Relaxed structures from a DFT study of the reaction Mg-O-H* + SiCl4 → Mg-O-SiCl3* + HCl (next cycle's ligand exchange; following O-H* + MgCp2 → O-Mg(C5H5)* + CpH and then O-Mg(C5H5)* + H2O → O-Mg(OH)* + CpH; the grafted Mg is bonded to two O and one OH of the surface) on α-cristobalite SiO2(101) with 4.9 single silanols per nm²

They can include metastable forms, forms that only their symmetry keeps from distorting, and reference structures, such as a clean host or a free molecule. Many lattices were held, and may come from another functional. Learned potentials proposed many of the starting structures, and made any amorphous part.

A slab (4 Cl, 16 H, 1 Mg, 65 O and 33 Si atoms), relaxed in r2SCAN+rVV10 with the first 40 atoms held:
119
Lattice="12.8567 0 0 -2.0524 12.6918 0 0 0 27.5" pbc="T T F"
H 7.08 2.814 6
H 3.353 5.987 6
H -0.375 9.16 6
H 8.755 12.333 6
H 1.73 0.184 6.474
H 10.859 3.357 6.474
H 7.132 6.53 6.474
H 3.405 9.703 6.474
O 5.86 1.102 7.332
O 2.133 4.275 7.332
O 11.262 7.448 7.332
O 7.535 10.621 7.332
Si 6.589 2.542 7.355
Si 2.862 5.715 7.355
Si -0.866 8.888 7.355
Si 8.264 12.061 7.355
Si 2.254 0.295 7.843
O 9.267 0.518 7.773
Si 11.383 3.467 7.843
O 5.539 3.691 7.773
Si 7.656 6.64 7.843
O 1.812 6.864 7.773
Si 3.929 9.813 7.843
O 10.941 10.037 7.773
O 0 2.816 7.898
O 9.129 5.989 7.898
O 5.402 9.162 7.898
O 1.675 12.335 7.898
Si 5.232 0.017 8.345
O 2.383 1.84 8.29
Si 1.505 3.19 8.345
O 11.512 5.013 8.29
Si 10.634 6.363 8.345
O 7.785 8.186 8.29
Si 6.907 9.536 8.345
O 4.058 11.358 8.29
O 7.806 2.577 8.414
O 4.078 5.75 8.414
O 0.351 8.923 8.414
O 9.481 12.096 8.414
Si 5.376 4.895 8.845
Si 9.105 1.722 8.851
O 10.41 2.673 8.868
O 6.683 5.844 8.868
Si 1.652 8.069 8.858
O 2.958 9.02 8.861
Si 10.779 11.234 8.857
O -0.778 12.196 8.864
O 5.303 0.654 9.823
O 10.661 6.981 9.834
O 6.922 10.183 9.823
O 1.507 3.773 9.859
O 5.146 4.32 10.337
O 10.567 10.647 10.345
O 8.895 1.163 10.355
O 1.472 7.518 10.361
O 1.693 11.652 11.114
Si 4.515 0.364 11.191
O 5.519 8.461 11.224
O -0.005 2.183 11.332
Si 0.838 3.567 11.315
O 9.201 5.33 11.263
Si 10.002 6.742 11.285
Si 6.271 9.891 11.264
O 3.537 1.616 11.483
O 8.975 7.951 11.596
O 5.209 11.075 11.612
O -0.1 4.824 11.661
Si 9.341 1.359 11.897
Si 5.654 4.5 11.86
Si 1.942 7.775 11.896
Si 11.061 10.841 11.88
O 7.116 3.844 12.044
O 3.409 7.129 12.133
O -0.325 10.241 12.095
O 10.784 0.691 12.162
O -1.728 12.417 12.247
O 9.469 2.908 12.33
O 5.757 6.049 12.292
O 2.064 9.331 12.277
O 5.638 0.378 12.399
Si 12.334 1.084 12.404
Si 8.639 4.299 12.377
O 11.152 6.759 12.416
Si 4.96 7.457 12.382
O 7.425 9.944 12.39
Si 1.206 10.716 12.401
O 2.002 3.496 12.459
Si 3.369 2.681 12.687
Si 4.963 12.225 12.701
O 8.233 0.581 12.804
O 4.633 3.667 12.81
Si -0.35 5.962 12.802
O 0.895 6.99 12.84
Si 8.743 9.065 12.752
O 10.01 10.064 12.839
O 1.454 11.526 13.725
O 8.762 5.082 13.79
O 5.197 8.172 13.827
O -0.244 1.743 13.872
O 3.318 1.806 14.093
H 6.103 8.148 14.17
O 8.375 8.336 14.158
O 4.562 11.604 14.165
H 2.429 1.5 14.326
H 6.696 2.073 14.315
O -0.609 5.304 14.253
H 8.768 7.468 14.322
H 4.654 10.655 14.321
Mg 4.69 0.109 14.478
H 12.097 1.42 14.617
H 8.656 4.547 14.594
H 0.021 4.661 14.587
O 6.135 1.563 14.918
Cl 8.523 2.684 15.829
Si 6.738 1.552 16.489
Cl 4.773 0.237 16.845
Cl 7.857 0.013 17.238
Cl 6.069 2.957 17.799

A slab (4 Cl, 16 H, 1 Mg, 65 O and 33 Si atoms), relaxed in r2SCAN+rVV10 with the first 40 atoms held:
119
Lattice="12.8567 0 0 -2.0524 12.6918 0 0 0 27.5" pbc="T T F"
H 7.08 2.814 6
H 3.353 5.987 6
H -0.375 9.16 6
H 8.755 12.333 6
H 1.73 0.184 6.474
H 10.859 3.357 6.474
H 7.132 6.53 6.474
H 3.405 9.703 6.474
O 5.86 1.102 7.332
O 2.133 4.275 7.332
O 11.262 7.448 7.332
O 7.535 10.621 7.332
Si 6.589 2.542 7.355
Si 2.862 5.715 7.355
Si -0.866 8.888 7.355
Si 8.264 12.061 7.355
Si 2.254 0.295 7.843
O 9.267 0.518 7.773
Si 11.383 3.467 7.843
O 5.539 3.691 7.773
Si 7.656 6.64 7.843
O 1.812 6.864 7.773
Si 3.929 9.813 7.843
O 10.941 10.037 7.773
O 0 2.816 7.898
O 9.129 5.989 7.898
O 5.402 9.162 7.898
O 1.675 12.335 7.898
Si 5.232 0.017 8.345
O 2.383 1.84 8.29
Si 1.505 3.19 8.345
O 11.512 5.013 8.29
Si 10.634 6.363 8.345
O 7.785 8.186 8.29
Si 6.907 9.536 8.345
O 4.058 11.358 8.29
O 7.806 2.577 8.414
O 4.078 5.75 8.414
O 0.351 8.923 8.414
O 9.481 12.096 8.414
Si 9.103 1.72 8.848
Si 5.381 4.897 8.847
O 10.409 2.672 8.868
O 6.683 5.851 8.866
Si 1.649 8.065 8.857
O 2.955 9.016 8.862
Si 10.78 11.236 8.859
O -0.778 12.198 8.863
O 5.295 0.66 9.819
O 10.657 7.011 9.819
O 6.894 10.196 9.821
O 1.515 3.776 9.856
O 8.876 1.144 10.34
O 1.454 7.474 10.347
O 5.212 4.329 10.353
O 10.582 10.667 10.356
O 1.701 11.678 11.145
Si 4.53 0.389 11.206
O 9.219 5.317 11.208
O 5.468 8.504 11.222
O 0.023 2.175 11.341
Si 0.858 3.562 11.314
Si 9.982 6.751 11.255
Si 6.243 9.924 11.268
O 3.56 1.655 11.484
O -0.117 4.803 11.641
O 8.938 7.935 11.59
O 5.194 11.1 11.663
Si 9.361 1.337 11.871
Si 5.691 4.557 11.879
Si 1.924 7.733 11.881
Si 11.077 10.84 11.896
O 10.81 0.674 12.089
O 3.391 7.09 12.123
O -0.308 10.247 12.108
O 7.152 3.937 12.176
O 2.061 9.292 12.216
O 9.509 2.898 12.261
O 5.775 6.112 12.283
O -1.72 12.405 12.311
O 5.661 0.433 12.393
Si 12.345 1.078 12.41
O 2.03 3.548 12.45
Si 8.716 4.301 12.371
O 11.139 6.776 12.383
Si 4.927 7.489 12.374
O 7.419 9.953 12.376
Si 1.239 10.692 12.402
Si 3.392 2.717 12.686
Si 8.727 9.067 12.737
Si 4.957 12.275 12.74
O 8.272 0.581 12.81
O 4.658 3.725 12.819
Si -0.383 5.947 12.763
O 0.876 6.952 12.843
O 10.016 10.035 12.826
O 8.954 5.017 13.814
O 5.136 8.204 13.824
O 1.56 11.408 13.754
O 12.525 1.776 13.873
O 3.394 1.789 14.025
H 9.854 4.971 14.172
O -0.759 5.249 14.188
H 6.04 8.193 14.173
O 8.346 8.353 14.15
O 4.571 11.667 14.223
H 6.042 2.361 14.296
H 8.733 7.49 14.337
H 4.584 10.703 14.309
H -0.281 4.453 14.444
H 12.635 1.193 14.63
Mg 4.559 0.072 14.661
O 6.184 1.612 14.897
H 3.135 2.003 14.944
Cl 9.036 2.241 15.642
Si 7.121 1.914 16.223
Cl 3.646 0.677 16.706
Cl 6.434 3.563 17.155
Cl 7.084 0.283 17.386

A slab (4 Cl, 16 H, 1 Mg, 65 O and 33 Si atoms), relaxed in r2SCAN+rVV10 with the first 40 atoms held:
119
Lattice="12.8567 0 0 -2.0524 12.6918 0 0 0 27.5" pbc="T T F"
H 7.08 2.814 6
H 3.353 5.987 6
H -0.375 9.16 6
H 8.755 12.333 6
H 1.73 0.184 6.474
H 10.859 3.357 6.474
H 7.132 6.53 6.474
H 3.405 9.703 6.474
O 5.86 1.102 7.332
O 2.133 4.275 7.332
O 11.262 7.448 7.332
O 7.535 10.621 7.332
Si 6.589 2.542 7.355
Si 2.862 5.715 7.355
Si -0.866 8.888 7.355
Si 8.264 12.061 7.355
Si 2.254 0.295 7.843
O 9.267 0.518 7.773
Si 11.383 3.467 7.843
O 5.539 3.691 7.773
Si 7.656 6.64 7.843
O 1.812 6.864 7.773
Si 3.929 9.813 7.843
O 10.941 10.037 7.773
O 0 2.816 7.898
O 9.129 5.989 7.898
O 5.402 9.162 7.898
O 1.675 12.335 7.898
Si 5.232 0.017 8.345
O 2.383 1.84 8.29
Si 1.505 3.19 8.345
O 11.512 5.013 8.29
Si 10.634 6.363 8.345
O 7.785 8.186 8.29
Si 6.907 9.536 8.345
O 4.058 11.358 8.29
O 7.806 2.577 8.414
O 4.078 5.75 8.414
O 0.351 8.923 8.414
O 9.481 12.096 8.414
Si 5.383 4.898 8.844
Si 9.103 1.718 8.852
O 10.41 2.669 8.869
O 6.684 5.853 8.865
Si 1.649 8.064 8.854
O 2.955 9.017 8.863
Si 10.779 11.235 8.856
O -0.779 12.197 8.865
O 5.239 0.681 9.819
O 10.667 7.004 9.822
O 6.933 10.192 9.819
O 1.524 3.765 9.86
O 8.876 1.143 10.349
O 5.218 4.337 10.348
O 1.46 7.452 10.335
O 10.569 10.651 10.345
O 1.718 11.649 11.119
Si 4.538 0.366 11.24
O 9.293 5.257 11.211
O 5.507 8.466 11.181
O 0.049 2.136 11.335
Si 0.872 3.532 11.317
Si 10.016 6.709 11.263
Si 6.282 9.883 11.255
O -0.116 4.765 11.647
O 8.948 7.869 11.614
O 5.225 11.048 11.64
O 3.548 1.578 11.66
Si 9.375 1.298 11.881
Si 5.716 4.551 11.872
Si 1.951 7.698 11.863
Si 11.086 10.798 11.878
O 10.831 0.635 12.068
O 7.182 3.931 12.126
O 3.425 7.067 12.096
O -0.296 10.197 12.055
O 2.086 9.259 12.193
O 9.516 2.847 12.313
O 5.818 6.105 12.297
Si 4.959 7.472 12.347
Si 1.246 10.649 12.35
O -1.703 12.359 12.307
O 5.719 0.372 12.366
Si 12.365 1.036 12.394
Si 8.739 4.263 12.374
O 11.176 6.759 12.387
O 7.443 9.903 12.377
O 2.025 3.521 12.464
Si 8.75 9.017 12.745
Si 4.988 12.218 12.716
O 8.318 0.499 12.828
Si 3.406 2.744 12.774
O 4.659 3.756 12.793
Si -0.352 5.918 12.764
O 0.919 6.909 12.834
O 10.041 9.984 12.818
O 1.544 11.363 13.71
O 8.974 4.996 13.812
O 5.161 8.236 13.782
O 12.556 1.727 13.861
H 9.876 4.953 14.163
O -0.716 5.237 14.199
H 6.056 8.169 14.151
O 8.369 8.323 14.169
H 4.81 10.555 14.216
O 4.601 11.504 14.178
O 3.474 2.167 14.3
H 8.737 7.45 14.348
H -0.208 4.466 14.473
H 12.493 1.154 14.631
H 2.844 1.582 14.75
H 5.026 1.895 14.923
Mg 2.689 12.173 14.93
O 5.804 1.305 15.125
Cl 8.564 2.28 15.746
Si 6.753 1.674 16.409
Cl 3.367 0.063 16.664
Cl 5.904 3.132 17.503
Cl 4.957 12.665 17.473

A slab (4 Cl, 16 H, 1 Mg, 65 O and 33 Si atoms), relaxed in r2SCAN+rVV10 with the first 40 atoms held:
119
Lattice="12.8567 0 0 -2.0524 12.6918 0 0 0 27.5" pbc="T T F"
H 7.08 2.814 6
H 3.353 5.987 6
H -0.375 9.16 6
H 8.755 12.333 6
H 1.73 0.184 6.474
H 10.859 3.357 6.474
H 7.132 6.53 6.474
H 3.405 9.703 6.474
O 5.86 1.102 7.332
O 2.133 4.275 7.332
O 11.262 7.448 7.332
O 7.535 10.621 7.332
Si 6.589 2.542 7.355
Si 2.862 5.715 7.355
Si -0.866 8.888 7.355
Si 8.264 12.061 7.355
Si 2.254 0.295 7.843
O 9.267 0.518 7.773
Si 11.383 3.467 7.843
O 5.539 3.691 7.773
Si 7.656 6.64 7.843
O 1.812 6.864 7.773
Si 3.929 9.813 7.843
O 10.941 10.037 7.773
O 0 2.816 7.898
O 9.129 5.989 7.898
O 5.402 9.162 7.898
O 1.675 12.335 7.898
Si 5.232 0.017 8.345
O 2.383 1.84 8.29
Si 1.505 3.19 8.345
O 11.512 5.013 8.29
Si 10.634 6.363 8.345
O 7.785 8.186 8.29
Si 6.907 9.536 8.345
O 4.058 11.358 8.29
O 7.806 2.577 8.414
O 4.078 5.75 8.414
O 0.351 8.923 8.414
O 9.481 12.096 8.414
Si 9.103 1.721 8.845
Si 5.382 4.898 8.848
O 10.409 2.67 8.869
O 6.683 5.853 8.864
Si 1.649 8.063 8.855
O 2.954 9.018 8.864
Si 10.778 11.237 8.86
O -0.775 12.193 8.864
O 1.532 3.797 9.841
O 10.657 7.007 9.823
O 6.967 10.184 9.816
O 5.24 0.618 9.858
O 8.85 1.146 10.333
O 1.456 7.455 10.338
O 5.216 4.342 10.354
O 10.56 10.682 10.361
O 9.24 5.307 11.229
O 5.453 8.503 11.158
Si 6.267 9.897 11.227
O 1.645 11.685 11.244
Si 4.522 0.372 11.287
O 0.047 2.14 11.251
Si 0.853 3.546 11.282
Si 9.999 6.74 11.265
O 5.238 11.109 11.537
O -0.156 4.766 11.602
O 8.955 7.926 11.607
O 3.606 1.639 11.676
Si 9.375 1.332 11.85
Si 5.695 4.579 11.883
Si 1.919 7.696 11.874
Si 11.041 10.849 11.905
O 10.827 0.665 12.009
O 3.403 7.094 12.122
O -0.365 10.202 12.114
O 7.155 3.951 12.154
O 2.024 9.26 12.213
O 9.506 2.883 12.267
O 5.812 6.146 12.27
Si 4.94 7.501 12.336
O -1.715 12.41 12.33
Si 12.349 1.092 12.364
O 1.997 3.551 12.428
Si 8.714 4.287 12.383
O 11.159 6.767 12.391
O 7.385 9.908 12.392
Si 1.171 10.634 12.431
O 5.677 0.3 12.468
Si -0.381 5.893 12.748
Si 5.034 12.218 12.673
O 8.313 0.547 12.807
Si 3.378 2.799 12.793
O 4.62 3.83 12.818
O 0.893 6.885 12.831
Si 8.718 9.051 12.75
O 9.971 10.06 12.838
O 12.45 1.861 13.789
O 8.97 4.975 13.837
O 5.177 8.277 13.764
O 1.449 11.258 13.847
H 6.071 8.174 14.129
O 4.728 11.432 14.114
H 9.886 4.944 14.156
O -0.743 5.168 14.162
O 8.344 8.333 14.165
H 4.978 10.491 14.153
O 3.223 2.193 14.29
H -0.365 4.293 14.319
H 8.731 7.468 14.342
H -0.055 1.377 14.558
Mg 2.866 12.069 14.698
H 4.057 1.955 14.789
H 2.161 1.361 15.187
O 5.225 1.109 15.492
Cl 1.408 0.646 16.027
Si 5.623 0.923 17.009
Cl 3.253 11.547 17.281
Cl 7.572 1.279 17.413
Cl 4.475 1.921 18.333

A slab (4 Cl, 16 H, 1 Mg, 65 O and 33 Si atoms), relaxed in r2SCAN+rVV10 with the first 40 atoms held:
119
Lattice="12.8567 0 0 -2.0524 12.6918 0 0 0 27.5" pbc="T T F"
H 7.08 2.814 6
H 3.353 5.987 6
H -0.375 9.16 6
H 8.755 12.333 6
H 1.73 0.184 6.474
H 10.859 3.357 6.474
H 7.132 6.53 6.474
H 3.405 9.703 6.474
O 5.86 1.102 7.332
O 2.133 4.275 7.332
O 11.262 7.448 7.332
O 7.535 10.621 7.332
Si 6.589 2.542 7.355
Si 2.862 5.715 7.355
Si -0.866 8.888 7.355
Si 8.264 12.061 7.355
Si 2.254 0.295 7.843
O 9.267 0.518 7.773
Si 11.383 3.467 7.843
O 5.539 3.691 7.773
Si 7.656 6.64 7.843
O 1.812 6.864 7.773
Si 3.929 9.813 7.843
O 10.941 10.037 7.773
O 0 2.816 7.898
O 9.129 5.989 7.898
O 5.402 9.162 7.898
O 1.675 12.335 7.898
Si 5.232 0.017 8.345
O 2.383 1.84 8.29
Si 1.505 3.19 8.345
O 11.512 5.013 8.29
Si 10.634 6.363 8.345
O 7.785 8.186 8.29
Si 6.907 9.536 8.345
O 4.058 11.358 8.29
O 7.806 2.577 8.414
O 4.078 5.75 8.414
O 0.351 8.923 8.414
O 9.481 12.096 8.414
Si 9.106 1.721 8.846
Si 5.378 4.894 8.85
O 10.407 2.676 8.866
O 6.682 5.847 8.868
Si 1.65 8.067 8.861
O 2.958 9.016 8.863
Si 10.78 11.236 8.857
O -0.777 12.197 8.863
O 5.301 0.658 9.821
O 1.525 3.802 9.839
O 10.647 6.988 9.832
O 6.891 10.182 9.829
O 8.903 1.143 10.342
O 5.182 4.317 10.349
O 1.454 7.512 10.364
O 10.577 10.665 10.351
O 1.721 11.649 11.132
Si 4.518 0.376 11.194
O -0.036 2.216 11.267
Si 0.824 3.59 11.272
O 9.174 5.36 11.281
Si 9.978 6.771 11.28
O 5.491 8.485 11.261
Si 6.249 9.914 11.282
O 3.518 1.618 11.466
O -0.123 4.851 11.588
O 8.972 7.99 11.6
O 5.199 11.102 11.658
Si 9.369 1.363 11.874
Si 5.645 4.508 11.887
Si 1.921 7.753 11.905
Si 11.076 10.878 11.885
O 10.816 0.718 12.149
O 7.112 3.876 12.148
O 3.388 7.11 12.13
O -0.317 10.267 12.108
O -1.696 12.456 12.24
O 9.494 2.925 12.262
O 5.738 6.06 12.302
O 2.043 9.306 12.289
O 5.644 0.431 12.398
Si 12.366 1.121 12.385
O 1.978 3.524 12.419
Si 8.658 4.303 12.391
O 11.133 6.775 12.411
Si 4.932 7.462 12.402
O 7.419 9.974 12.393
Si 1.223 10.713 12.416
Si 3.324 2.681 12.671
Si 4.971 12.287 12.72
O 8.262 0.614 12.799
O 4.61 3.65 12.806
Si -0.376 5.945 12.763
Si 8.745 9.114 12.753
O 10.014 10.107 12.838
O 0.878 6.952 12.853
O 1.499 11.509 13.741
O 8.932 4.999 13.837
O -0.147 1.706 13.865
O 5.146 8.159 13.856
O 3.22 1.799 14.063
H -0.387 2.617 14.078
H 6.099 2.509 14.246
O -0.607 5.145 14.162
H 6.034 8.103 14.235
O 8.385 8.397 14.169
O 4.566 11.737 14.213
H 2.316 1.536 14.299
H 8.859 7.589 14.395
H 4.673 10.802 14.429
Mg 4.677 0.141 14.493
H 11.345 5.178 14.496
H 8.352 4.701 14.567
O 5.866 1.818 14.885
Cl 6.601 4.371 15.749
Si 5.767 2.423 16.452
Cl 4.784 0.306 16.86
Cl 4.087 3.323 17.19
Cl 7.283 2.016 17.746

A slab (4 Cl, 16 H, 1 Mg, 65 O and 33 Si atoms), relaxed in r2SCAN+rVV10 with the first 40 atoms held:
119
Lattice="12.8567 0 0 -2.0524 12.6918 0 0 0 27.5" pbc="T T F"
H 7.08 2.814 6
H 3.353 5.987 6
H -0.375 9.16 6
H 8.755 12.333 6
H 1.73 0.184 6.474
H 10.859 3.357 6.474
H 7.132 6.53 6.474
H 3.405 9.703 6.474
O 5.86 1.102 7.332
O 2.133 4.275 7.332
O 11.262 7.448 7.332
O 7.535 10.621 7.332
Si 6.589 2.542 7.355
Si 2.862 5.715 7.355
Si -0.866 8.888 7.355
Si 8.264 12.061 7.355
Si 2.254 0.295 7.843
O 9.267 0.518 7.773
Si 11.383 3.467 7.843
O 5.539 3.691 7.773
Si 7.656 6.64 7.843
O 1.812 6.864 7.773
Si 3.929 9.813 7.843
O 10.941 10.037 7.773
O 0 2.816 7.898
O 9.129 5.989 7.898
O 5.402 9.162 7.898
O 1.675 12.335 7.898
Si 5.232 0.017 8.345
O 2.383 1.84 8.29
Si 1.505 3.19 8.345
O 11.512 5.013 8.29
Si 10.634 6.363 8.345
O 7.785 8.186 8.29
Si 6.907 9.536 8.345
O 4.058 11.358 8.29
O 7.806 2.577 8.414
O 4.078 5.75 8.414
O 0.351 8.923 8.414
O 9.481 12.096 8.414
Si 9.102 1.72 8.843
Si 5.38 4.896 8.846
O 10.408 2.671 8.869
O 6.683 5.848 8.867
Si 1.651 8.067 8.857
O 2.957 9.019 8.862
Si 10.78 11.235 8.857
O -0.777 12.198 8.864
O 5.302 0.666 9.82
O 10.659 6.986 9.832
O 6.912 10.186 9.826
O 1.495 3.782 9.854
O 8.859 1.131 10.328
O 5.193 4.316 10.344
O 10.586 10.652 10.348
O 1.469 7.495 10.352
O 1.748 11.632 11.113
Si 4.543 0.355 11.2
O 5.535 8.461 11.238
O 0.007 2.185 11.336
Si 0.842 3.573 11.32
O 9.237 5.314 11.273
Si 10.02 6.738 11.289
Si 6.286 9.891 11.279
O 3.541 1.576 11.533
O 8.986 7.936 11.617
O -0.119 4.814 11.675
O 5.224 11.063 11.668
Si 9.375 1.317 11.846
Si 5.686 4.506 11.872
Si 1.965 7.741 11.881
Si -1.752 10.837 11.878
O 10.818 0.632 12.03
O 7.147 3.85 12.114
O 3.432 7.087 12.094
O -0.282 10.235 12.08
O 2.104 9.296 12.249
O 9.52 2.87 12.253
O 5.798 6.055 12.295
O -1.689 12.407 12.268
O 5.677 0.396 12.401
Si 12.343 1.061 12.379
O 2.034 3.531 12.426
Si 8.698 4.259 12.372
O 11.175 6.763 12.412
Si 4.971 7.445 12.38
O 7.458 9.943 12.389
Si 1.258 10.684 12.39
Si 3.37 2.686 12.689
Si 4.998 12.246 12.728
O 8.291 0.572 12.806
O 4.647 3.674 12.801
Si -0.326 5.962 12.815
O 0.926 6.972 12.846
Si 8.775 9.072 12.757
O 10.056 10.051 12.836
O 1.535 11.462 13.724
O 8.958 4.948 13.82
O 5.17 8.152 13.834
O 12.473 1.724 13.856
O 3.301 1.797 14.076
H 6.057 8.097 14.217
O 8.411 8.38 14.184
O 4.591 11.693 14.221
H 6.271 2.421 14.266
O -0.457 5.337 14.297
H 8.92 7.605 14.444
H 4.64 10.744 14.394
Mg 4.691 0.115 14.454
H 11.628 4.79 14.476
H 12.501 1.131 14.611
H 8.403 4.641 14.558
O 5.971 1.764 14.914
H 3.147 2.286 14.903
Cl 6.634 4.34 15.801
Si 5.72 2.439 16.43
Cl 4.68 0.354 16.829
Cl 3.9 3.361 16.821
Cl 6.992 2.118 17.982

A slab (4 Cl, 16 H, 1 Mg, 65 O and 33 Si atoms), relaxed in r2SCAN+rVV10 with the first 40 atoms held:
119
Lattice="12.8567 0 0 -2.0524 12.6918 0 0 0 27.5" pbc="T T F"
H 7.08 2.814 6
H 3.353 5.987 6
H -0.375 9.16 6
H 8.755 12.333 6
H 1.73 0.184 6.474
H 10.859 3.357 6.474
H 7.132 6.53 6.474
H 3.405 9.703 6.474
O 5.86 1.102 7.332
O 2.133 4.275 7.332
O 11.262 7.448 7.332
O 7.535 10.621 7.332
Si 6.589 2.542 7.355
Si 2.862 5.715 7.355
Si -0.866 8.888 7.355
Si 8.264 12.061 7.355
Si 2.254 0.295 7.843
O 9.267 0.518 7.773
Si 11.383 3.467 7.843
O 5.539 3.691 7.773
Si 7.656 6.64 7.843
O 1.812 6.864 7.773
Si 3.929 9.813 7.843
O 10.941 10.037 7.773
O 0 2.816 7.898
O 9.129 5.989 7.898
O 5.402 9.162 7.898
O 1.675 12.335 7.898
Si 5.232 0.017 8.345
O 2.383 1.84 8.29
Si 1.505 3.19 8.345
O 11.512 5.013 8.29
Si 10.634 6.363 8.345
O 7.785 8.186 8.29
Si 6.907 9.536 8.345
O 4.058 11.358 8.29
O 7.806 2.577 8.414
O 4.078 5.75 8.414
O 0.351 8.923 8.414
O 9.481 12.096 8.414
Si 9.103 1.72 8.847
Si 5.382 4.896 8.85
O 10.409 2.67 8.868
O 6.682 5.853 8.865
Si 1.649 8.066 8.859
O 2.957 9.016 8.863
Si 10.779 11.236 8.859
O -0.777 12.197 8.864
O 5.289 0.656 9.826
O 10.659 7.012 9.818
O 6.904 10.184 9.825
O 1.518 3.776 9.853
O 8.869 1.146 10.339
O 5.22 4.327 10.355
O 1.449 7.488 10.352
O 10.568 10.67 10.355
O 1.722 11.637 11.128
Si 4.525 0.36 11.209
O 9.205 5.315 11.189
Si 9.977 6.744 11.249
O 5.461 8.501 11.232
O 0.009 2.161 11.31
Si 0.846 3.549 11.302
Si 6.253 9.91 11.271
O 3.531 1.595 11.527
O -0.134 4.786 11.627
O 8.938 7.931 11.588
O 5.217 11.108 11.643
Si 9.356 1.349 11.867
Si 5.68 4.547 11.893
Si 1.915 7.728 11.891
Si 11.064 10.835 11.895
O 10.799 0.672 12.086
O 3.384 7.088 12.122
O -0.319 10.241 12.092
O 7.149 3.938 12.189
O 9.509 2.906 12.262
O 5.764 6.104 12.295
O 2.042 9.281 12.262
O -1.733 12.399 12.317
O 5.652 0.407 12.413
Si 12.336 1.076 12.393
O 2.009 3.525 12.44
Si 8.713 4.31 12.37
O 11.134 6.763 12.378
Si 4.92 7.481 12.384
O 7.419 9.939 12.388
Si 1.222 10.687 12.4
Si 3.37 2.699 12.694
Si 8.728 9.05 12.747
Si 4.978 12.265 12.73
O 8.258 0.611 12.816
O 4.621 3.716 12.797
Si -0.391 5.926 12.754
O 0.869 6.928 12.84
O 10.011 10.028 12.831
O 1.509 11.456 13.733
O 12.519 1.799 13.845
O 9.002 5.036 13.794
O 5.12 8.205 13.83
O 3.309 1.811 14.077
H 9.909 4.981 14.134
O -0.763 5.214 14.173
H 6.005 8.143 14.217
O 8.363 8.328 14.157
O 4.584 11.672 14.21
H 8.717 7.444 14.318
H 6.442 2.262 14.437
H -0.326 4.382 14.386
H 4.642 10.718 14.356
Mg 4.656 0.09 14.508
H -0.195 1.231 14.607
H 3.238 2.305 14.916
O 5.962 1.668 15.036
Cl 6.834 4.138 15.969
Si 5.705 2.427 16.517
Cl 4.41 0.335 16.837
Cl 3.891 3.424 16.754
Cl 6.727 1.935 18.202

A slab (4 Cl, 16 H, 1 Mg, 65 O and 33 Si atoms), relaxed in r2SCAN+rVV10 with the first 40 atoms held:
119
Lattice="12.8567 0 0 -2.0524 12.6918 0 0 0 27.5" pbc="T T F"
H 7.08 2.814 6
H 3.353 5.987 6
H -0.375 9.16 6
H 8.755 12.333 6
H 1.73 0.184 6.474
H 10.859 3.357 6.474
H 7.132 6.53 6.474
H 3.405 9.703 6.474
O 5.86 1.102 7.332
O 2.133 4.275 7.332
O 11.262 7.448 7.332
O 7.535 10.621 7.332
Si 6.589 2.542 7.355
Si 2.862 5.715 7.355
Si -0.866 8.888 7.355
Si 8.264 12.061 7.355
Si 2.254 0.294 7.843
O 9.266 0.518 7.774
Si 11.383 3.467 7.843
O 5.539 3.691 7.774
Si 7.656 6.64 7.843
O 1.812 6.864 7.774
Si 3.929 9.813 7.843
O 10.942 10.037 7.774
O 0 2.816 7.898
O 9.129 5.989 7.898
O 5.402 9.162 7.898
O 1.675 12.335 7.898
Si 5.232 0.017 8.345
O 2.383 1.84 8.29
Si 1.505 3.19 8.345
O 11.512 5.013 8.29
Si 10.634 6.363 8.345
O 7.785 8.186 8.29
Si 6.907 9.536 8.345
O 4.058 11.358 8.29
O 7.806 2.577 8.414
O 4.078 5.75 8.414
O 0.351 8.923 8.414
O 9.48 12.096 8.414
Si 9.112 1.723 8.845
O 10.408 2.681 8.867
Si 5.377 4.893 8.853
O 6.679 5.849 8.865
Si 1.65 8.062 8.854
O 2.954 9.02 8.864
Si 10.779 11.236 8.855
O -0.776 12.194 8.864
O 1.509 3.846 9.813
O 10.654 7.017 9.819
O 6.925 10.174 9.829
O 5.244 0.632 9.855
O 8.952 1.142 10.346
O 5.194 4.306 10.347
O 1.459 7.45 10.334
O 10.559 10.651 10.342
O 0.053 2.193 11.248
O 9.144 5.394 11.221
O 5.42 8.545 11.247
O 1.639 11.711 11.233
Si 4.491 0.412 11.27
Si 0.833 3.617 11.254
Si 9.961 6.794 11.252
Si 6.247 9.93 11.264
O -0.198 4.823 11.571
O 8.953 8.015 11.574
O 5.251 11.173 11.59
O 3.569 1.674 11.651
Si 9.424 1.414 11.87
Si 5.652 4.548 11.884
Si 1.911 7.711 11.871
Si 11.056 10.863 11.873
O 3.378 7.088 12.148
O -0.358 10.205 12.103
O 10.867 0.79 12.209
O 9.522 2.981 12.215
O 7.123 3.934 12.156
O 5.782 6.122 12.217
O 2.031 9.279 12.179
O -1.677 12.437 12.214
Si 12.441 1.136 12.394
O 1.998 3.667 12.363
Si 8.666 4.344 12.364
O 11.103 6.794 12.396
Si 4.92 7.479 12.376
O 7.381 9.959 12.416
Si 1.178 10.647 12.417
O 5.641 0.348 12.477
Si -0.418 5.938 12.73
Si 8.725 9.111 12.748
Si 5.04 12.319 12.683
O 8.301 0.67 12.789
Si 3.305 2.814 12.803
O 4.599 3.796 12.847
O 0.849 6.935 12.82
O 9.974 10.128 12.836
O 8.918 5.009 13.832
O 5.161 8.134 13.848
O 1.457 11.271 13.833
O -0.132 1.781 13.859
H 9.835 4.974 14.144
O -0.774 5.211 14.145
H 0.794 1.767 14.16
O 2.931 2.175 14.22
H 6.078 8.121 14.16
O 8.391 8.366 14.158
O 4.712 11.686 14.184
H 8.781 7.495 14.306
H -0.307 4.395 14.361
H 5.203 10.933 14.545
Mg 2.796 12.348 14.517
H 3.654 1.845 14.892
Cl 8.324 11.98 15.193
O 4.687 1.12 15.637
H 5.292 1.655 16.146
Cl 6.131 9.899 16.512
Si 7.333 11.508 16.879
Cl 8.213 0.364 17.438
Cl 8.616 11.038 18.358
